{"compound": "Hf5TiCN5", "space_group": "Pm", "method": "hybrid DFT (HSE06)", "electronic density of states near the Fermi level (within about 0.4 eV) [states/eV per atom]": 0.259}
{"compound": "Ba₂O₅V₂", "space_group": "P4/mmm", "method": "r2SCAN+D3(BJ)", "electronic density of states near the Fermi level (within about 0.4 eV) [states/eV per atom]": 0.529}
{"compound": "Pt₂ScSn", "space_group": "P6₃/mmc", "system": "Zn substitutional on Sn, 1 in 8", "method": "r2SCAN+SOC", "electronic density of states near the Fermi level (within about 0.4 eV) [states/eV per atom]": 0.437}
{"compound": "Mo₃N₄Ti", "space_group": "P6₃/mmc", "method": "DFT-LDA", "electronic density of states near the Fermi level (within about 0.4 eV) [states/eV per atom]": 0.453}
{"compound": "Zr2TaMoC4", "space_group": "P1", "system": "neutral Mo-on-Zr antisite (site 1 of 2), 32-atom cell", "method": "r2SCAN+SOC", "electronic density of states near the Fermi level (within about 0.4 eV) [states/eV per atom]": 0.315}
{"compound": "La3GeSe2", "space_group": "C2/m", "method": "DFT (PBEsol)", "electronic density of states near the Fermi level (within about 0.4 eV) [states/eV per atom]": 0.386}
{"compound": "Ti2Cr2GaS8", "space_group": "Imm2", "system": "neutral Ti vacancy, 26-atom cell", "method": "hybrid DFT (HSE06)", "electronic density of states near the Fermi level (within about 0.4 eV) [states/eV per atom]": 0.025, "spin polarization near EF [%]": 73.73, "total magnetic moment per cell [Bohr magnetons]": 10, "largest on-site spin moment [Bohr magnetons]": 2.922}
{"compound": "Ge₂Mg₆Sr", "space_group": "P4/mmm", "method": "HSE03", "electronic density of states near the Fermi level (within about 0.4 eV) [states/eV per atom]": 0.301}
{"compound": "C₄HfMoTa₂", "space_group": "I4̄m2", "method": "DFT-LDA", "electronic density of states near the Fermi level (within about 0.4 eV) [states/eV per atom]": 0.383}
{"compound": "TaPt3S4Se4", "space_group": "P3m1", "method": "HSEsol", "electronic density of states near the Fermi level (within about 0.4 eV) [states/eV per atom]": 0.149}
{"compound": "AgMg₄SrZn₂", "space_group": "R3̄m", "system": "In substitutional on Ag, 1 in 4", "method": "MS-B86bl", "electronic density of states near the Fermi level (within about 0.4 eV) [states/eV per atom]": 0.422}
{"compound": "Cr₂Rh", "space_group": "Fd3̄m", "system": "Ni substitutional on Cr, 1 in 16", "method": "DFT (PBEsol)", "electronic density of states near the Fermi level (within about 0.4 eV) [states/eV per atom]": 0.943}